ScPd2Al3 (space group P6/mmm) was studied in hybrid DFT (HSE06), where its formation energy equals -0.90 eV/atom.